Q: What does transition-state theory with Eckart tunneling on ωB97M-V//ωB97X-D3(BJ) give for the gas-phase ligand exchange Ti(CH3)Cl3 + Al(N(CH3)2)3 → Ti(N(CH3)2)Cl3 + Al(N(CH3)2)2(CH3) (remark: not checked against measurements; overstated, as the saddle lies below the reactants; the pair may be trapped as a complex)?
A: The log10 of the rate constant in cm³ molecule⁻¹ s⁻¹ (100 °C, high-pressure limit) is -16.5, the log10 of the rate constant in cm³ molecule⁻¹ s⁻¹ (200 °C, high-pressure limit) is -16.7, the log10 of the rate constant in cm³ molecule⁻¹ s⁻¹ (300 °C, high-pressure limit) is -16.7 and the log10 of the rate constant in cm³ molecule⁻¹ s⁻¹ (400 °C, high-pressure limit) is -16.7.

Task: estimate the RPBE result for Mg at the fcc Ir Σ9 (221)[1-10] symmetric tilt GB (A = 0.89 nm² per solute) (remark: only its sign in r2SCAN was checked against measurements).
Answer: Rice-Wang change in the work of separation per solute atom (negative if embrittling) (solute at its most stable site on either fracture surface) -0.90 eV

Q: What does HSE06 give for the Pb_Zr defect in baddeleyite (zirconia) (spin state with total moment 1 μB for defect charge -1 and 0 μB for defect charge -2) (remark: one charge is never the lowest (negative U); the host also self-traps holes; such energies were too low in their lab check)?
A: The vertical emission energy if radiative (hole capture at charge -2) is 1.89 eV and the vertical photoionization energy (hole release from charge -1) is 3.89 eV.

Q: What does LAK on r2SCAN geometries give for an O atom (bonded to 3 In; 3.22 Å from the defect) at an O vacancy holding two H (charge +2; as one H on metal and a hydroxyl; the missing O was bonded to 2 In and 1 Zn; nearest metals Zn at 1.8 Å, In at 2.2 Å, In at 2.5 Å, In at 3.4 Å and In at 3.4 Å) in amorphous In-Zn oxide (In:Zn = 5:1) (remark: such values missed their lab check; a learned potential made the glass)?
A: The quadrupole coupling C_Q of ¹⁷O is 4.90 MHz.

Task: estimate the r2SCAN result for the F–vacancy complex in Re (rhenium) (P63/mmc) (fluorine with 3 Re in its first coordination shell).
Answer: Bader charge of F -0.71 e and Bader volume of F 8.6 Å³

Q: What does optB88-vdW//rev-vdW-DF2 give for the reaction Cu(P(CH3)3)(acac)* → Cu(P(CH3)3)* + acac* on Al-terminated θ-CuAl2(001) precovered with 15.9 Al per nm² (1.83 nm² cell, acac: acetylacetonate) (remark: the same calculation in rev-vdW-DF2 missed its lab check on clean surfaces' barriers; an adsorbed state may be short-lived; the saddle has no imaginary mode on a rigid slab)?
A: The activation barrier from the adsorbed reactant is 0.02 eV.

Q: What does r2SCAN give for the recoil ejection of SiF from the surface of initially bare Si(100), with buckled dimers (p(2×2)), then modified (added F: 5.1 per nm²) (kick along the outward normal to the group SiF as a whole, which has 3 Si-Si bonds to the surface and whose Si lies 1.51 Å below the highest atom, 1.18 nm² cell at 0 K)?
A: The mean length of its Si-Si bonds to the surface (before the kick) is 2.37 Å, the Si-F bond length within the group (before the kick) is 1.61 Å and the total Bader charge of the group (before the kick) is -0.02 e.

Q: What does r2SCAN give for an O atom (bonded to 2 In and 1 Ga; 2.90 Å from the defect) at an O vacancy holding two H (charge +2; as one H on metal and a hydroxyl; the missing O was bonded to 2 In and 2 Zn; nearest metals In at 2.1 Å, In at 2.1 Å, Zn at 2.2 Å, Zn at 2.5 Å and Ga at 3.4 Å) in amorphous InGaZnO4 (cooled at 3 K/ps) (remark: such values missed their lab check; a learned potential made the glass)?
A: The quadrupole coupling C_Q of ¹⁷O is 5.11 MHz and the field-gradient asymmetry η is 0.10.